Calculated properties

- cubic BAs (space group No. 216), interstitial manganese atom: r²SCAN with HSE06 band edges (remark: a lower state may be missing; less sure for a partly filled d or f shell) (+/0) CTL above the VBM 0.83 eV, (+/0) CTL below the CBM 1.00 eV, (0/-) CTL above the VBM 1.51 eV, (0/-) CTL below the CBM 0.32 eV
- hydroxylated wurtzite ZnO(0001) surface with 5.6 OH per nm² in bridge sites, surface Zn atom (bonded to 3 O, and to N of the adsorbate; 1.2 Å below the adsorbate-free surface's top heavy atom) beside intact adsorbed SiMe3(NMe2), at a coverage of 0.92/nm²: r²SCAN ΔSCF on r²SCAN+rVV10 geometries (remark: its lab check passed, but had no case like this; the slab has an unscreened polarization field; the slab's own field lowers the top's lines by roughly 0.2 eV against the substrate's; a bond of the surface opens) XPS chemical shift of Zn 2p3/2 from the substrate component 0.73 eV, initial-state contribution to the substrate-referenced zinc 2p3/2 binding-energy shift 0.68 eV
- GaN:Mg,Mo (25 and 8.33 cat%, respectively), layered hexagonal structure with the layers fixed flat, cell and ions relaxed to zero stress, single Ga₃₂Mg₁₂Mo₄N₄₈ SQS cell: r²SCAN (remark: not checked against measurements; an electronic state is unsure) cell parameter a 3.402 Å, lattice constant c 4.588 Å
- dissociation of adsorbed SiH₂I₂ into adsorbed SiH₂I and I on the Cl-covered, Si-terminated NiSi₂(111) surface (8.7 Cl nm⁻²), supercell area of 1.15 nm²: harmonic transition-state theory on optB88-vdW//rev-vdW-DF2 (remark: the same calculation in rev-vdW-DF2 missed its lab check on clean surfaces' barriers; the surface itself rearranges; the layer rearranges into a higher form than its reference, and a lower one may exist; an adsorbed state may be short-lived; the barrier may be too high, as the path starts above the reactants' lowest state) log10 of the site-normalized backward rate constant in s⁻¹ at unit coverages, 300 °C 3.1
- V_O–N complex near the a-Al₂O₃/a-InGa₃Zn₂O₈ interface, in the amorphous InGa₃Zn₂O₈, 0.8 Å away from interface 2: HSE (remark: one site in one model; the glass itself may hold the carrier; the passivant doesn't stay bonded at the defect; includes a wider rearrangement of the stack; an unsure charge correction; this method missed its lab check) +4/+1 CTL referenced to the VBM of amorphous InGa₃Zn₂O₈ 1.97 eV
- initially unpassivated silicon (111), 2×2 adatom model with rest atoms, after adsorbing 10.4 iodine atoms per nm², 1.53 nm² supercell: rev-vdW-DF2//r²SCAN+rVV10 (remark: a rebuilt layer, which a real surface needn't reach; r2SCAN+rVV10 missed its lab check on level shifts) vacuum level offset between the modified and unmodified surfaces (modified minus unmodified), referenced to the bulk-like region of the slab 0.54 eV
- 4H-SiC, interstitial hydrogen atom paired with a silicon monovacancy, hexagonal Si site, spin moment 2 μB in charge state -1 and 1 μB in charge state -2, metastable in charge state -2: HSE (remark: the spin is unsure; such values missed their lab check) emission FWHM at 0 K for hole capture in charge state -2 0.37 eV
- RuSi (space group No. 221), vanadium-for-ruthenium substitution: optB86b-vdW on r²SCAN geometries (remark: not checked against measurements; the lone guest isn't fully relaxed) dissolution energy of V with elemental bulk V and Ru as reference states 0.93 eV
- a-SiC:H (42 at.% H, Si₄₀C₄₄H₆₀), reaction Si-CH3 + HBr → Si-Br + CH4 of one molecule with one Si-CH3 bond, lowest value found among bonds of this type: rev-vdW-DF2 on r²SCAN+rVV10 geometries (remark: barely checked against measurements; the glass is a bond-switching model; probably about 0.2 eV too low, to judge by coupled cluster on molecules; a higher saddle may lie on the way) energy of the activated complex relative to the free gas and the bare glass 0.77 eV
- O interstitial near the HfO₂–Si(001) interface, d = 0.6 Å into Si, interface 2, lower Si (001)/HfO₂, q = +2: bonded to 2 Si, q = 0: bonded to 2 Si: HSE (remark: one site in one model) integrated spin density in charge state 0 0.00 μ_B, distance from the O atom to its nearest bonded neighbor, Si, in the 0 charge state 1.617 Å, IAO-based partial atomic charge on O at total charge 0 -0.90 e
- BN (space group No. 216), boron monovacancy paired with a silicon-for-boron substitution, charge 0, spin 1, about Cs symmetry, nucleus: N with 3 B at 1.52 to 1.53 Å, with the most spin: HSE integrated p spin density inside the atomic PAW sphere 0.484 electrons
- the reaction Pt(CH3)2(CO)2* → Pt(CH3)(CO)2* + CH3* on Pt(111): rev-vdW-DF2 length of the breaking Pt-C bond in the transition state 2.30 Å, ν_imag of the transition state (magnitude, slab frozen) 287 cm⁻¹, total net Bader charge of the adsorbed species in the TS geometry -0.05 e, zero-point energy correction to the forward activation energy -0.08 eV
- gallium zinc oxide (amorphous, 1 Ga per 1 Zn), O atom (neighbours Ga at 1.84 Å (which has 4 O), Ga at 1.86 Å (4 O), Zn at 1.95 Å (4 O)), defect-free cell from quench 8, reconstructed into a lower-energy geometry, 1 eV spectral smearing, energy scale anchored to the experimental peak of ZnO: r²SCAN with a full core hole (remark: such values missed their lab check; a learned potential made the glass) photon energy at which the O K-edge absorption cross section first reaches 0.25 Mb 532.70 eV, centre of gravity of the oxygen K-edge X-ray absorption spectrum over 528–548 eV 538.66 eV, energy position of peak 1 of 3 in the O K-edge X-ray absorption near-edge structure 535.3 eV, E_peak (O K-edge XAS, 2nd of 3 peaks) 537.7 eV, O K-edge XAS peak energy E_peak (3rd of 3) 546.9 eV
- Ge₄SeS₃ (space group No. 2), carbon-for-sulfur substitution, chemically ordered alloy, 2i site, 3 Ge neighbors, mean bond length 2.43 Å: HSE (remark: a charge may not be stable) (4+/0) CTL above the VBM 0.05 eV, (4+/0) CTL below the CBM 1.59 eV, (0/-) CTL above the VBM 0.32 eV, (0/-) CTL below the CBM 1.32 eV, (-/2-) CTL above the VBM 0.44 eV, (-/2-) CTL below the CBM 1.19 eV
- fluorinated anatase TiO₂(101) surface holding 5.2 bridging and 5.2 terminal F per nm², Si atom (in H2ISi; bonded to 2 H and I, and to F of the surface) of reacted SiH2I2 (split into FH2ISi (with F from the slab, with no bond to the surface) and I (on Ti)), at a coverage of 0.86/nm²: PBEsol ΔSCF on r²SCAN+rVV10 geometries (remark: its lab check passed, but had no case like this; other products may be lower) binding energy E_b of the silicon 2p3/2 level with respect to the vacuum level of the surface without adsorbates (calibrated to one measured line) 107.93 eV
- GaEt3 adsorbed on bare AlN(10-10), coverage 1.08 per nm², reacted: split into GaC4H10 (on Al and N) and C2H5 (on Al), 1 Ga-C bond opened: HSE06-D3//r²SCAN+rVV10 (remark: not checked against measurements; other products may be lower) ΔE_ads, reactive, from the gas phase (exothermic < 0) -3.51 eV
- fluorinated m-HfO₂(1̄11) slab with 18.3 F atoms per nm² of surface, surface F atom (bonded to 3 Hf; 3.6 Å below the adsorbate-free surface's top heavy atom; one of 2 alike) beside intact adsorbed HfI4, at a coverage of 0.76/nm²: r²SCAN on r²SCAN+rVV10 geometries (remark: the surface is metastable, as it has a lower form; at best metastable, as a reacted form is lower; a bond of the surface opens) F Bader charge (ground state) -0.78 e, Bader charge of F with the core hole (hole charge included) -0.06 e, highest minus lowest initial-state F 1s core-level shift (CLS) among like atoms 0.34 eV
- intermediate of the gas-phase ligand exchange Ir(acac)(CO)2 + GeH4 → IrH(CO)2 + GeH3OC(CH3)(CHC(CH3)(O)), singlet, whose only reacting bonds are the old Ir-O and the new Ir-H, off the path; acac: acetylacetonate: ωB97X-D3(BJ) ΔS(298 K, 1 bar) relative to separated reactants -129.9 J/(mol K), d(Ir–Ge) of the additional bond between the reactants 2.46 Å, MBO of the extra Ir–Ge bond between the two reactants 0.79, Hirshfeld group charge Q of the atoms originating from the first reactant 0.13 e
- reaction Ru(tmm)(CO)2* → Ru(CO)2* + tmm* on Al/Ru-terminated RuAl(110), tmm: trimethylenemethane: RPBE//rev-vdW-DF2 (remark: this method puts whole depositions too far uphill) energy change of the surface reaction, each species adsorbed on its own -0.05 eV
- β-Ga₂O₃ (space group No. 12), oxygen monovacancy paired with a nitrogen-for-oxygen substitution, O sites: CN = 4 to Ga, d_avg = 2.01 Å, and CN = 4 to Ga, d_avg = 2.01 Å, M = 1 μB (q = +2), 0 μB (q = +1), metastable at q = +2: DD-r²SCAN (remark: the host also self-traps holes; such values missed their lab check) vertical PL energy, valence band hole captured by the defect at q = +1 0.35 eV, optical ionization energy (vertical) for hole detrapping from charge +2 3.56 eV
- Al8SbAs7 (space group F-43m), Rh on Al's site, an ordered alloy, on the 16e site with 3 As + 1 Sb neighbours at a mean 2.49 Å: DD-RSH-CAM d_NN(Rh–As) at q = +2 2.37 Å, off-center displacement of Rh (charge state +2) 0.10 Å, d_NN(Rh–As) at q = +1 2.39 Å, off-center displacement of Rh (charge state +1) 0.11 Å, d_NN(Rh–As) at q = 0 2.36 Å, off-center displacement of Rh (charge state 0) 0.27 Å
- an O vacancy near the interface of monoclinic HfO2(001) on amorphous SiO2, 0.8 Å into the monoclinic HfO2 from interface 2, total charge 0, reaction: among the atoms of the O vacancy + H2, a step that forms Hf-H: r²SCAN (remark: one path at one site in one model; a more direct path may be much lower; a doubtful saddle; no saddle lies above both ends; not checked against measurements) barrier height for the reverse reaction 1.68 eV
- hydroxylated (0001) surface of α-Al₂O₃ with OH coverages of 5.1 nm⁻² (terminal) and 5.1 nm⁻² (bridging), surface Al atom (bonded to 3 O, and to F of the adsorbate; 1.7 Å below the adsorbate-free surface's top heavy atom) beside reacted HF (split into F (on Al) and H2O (with OH from the slab, with no bond to the surface)), at a coverage of 0.73/nm²: PBEsol ΔSCF on r²SCAN+rVV10 geometries (remark: its lab check passed, but had no case like this; other products may be lower) XPS chemical shift of Al 2p3/2 from the substrate component 0.25 eV
- indium gallium oxide (amorphous, 2 In per 1 Ga), O atom (bonded to 4 In; 2.36 Å from the defect) at interstitial H (charge -1; as a hydroxyl; nearest metals In at 2.4 Å, In at 2.5 Å, In at 2.5 Å, In at 2.9 Å and Ga at 3.2 Å): LAK on r²SCAN geometries (remark: such values missed their lab check; a learned potential made the glass; it may ionize in a larger cell; metals trap two of the electrons, and in HSE06 such forms are almost never as stable as charge +1; includes a lasting rearrangement of the glass; the sign means little, as η is near 1) electric quadrupole coupling constant C_Q of the O-17 nucleus 2.50 MHz